Simulation summary

crystal; symmetry; system; theory; formation energy from the elements [eV per atom]
FeNiZn₄CdAg; Pmm2; 2:2 superlattice; PET-OMat-S (machine-learned potential); 0.0